| Compound | Symmetry | System | Method | Substitution energy [eV] |
|---|---|---|---|---|
| TiPdTe<sub>4</sub> | No. 164 | Ni<sub>Pd</sub> defect, 1/4 substitution | rVV10 | 0.21 |
| Ti<sub>5</sub>Ni<sub>3</sub> | No. 123 | Sc<sub>Ti</sub> defect (14-fold site), 1/20 substitution | HSE | 0.29 |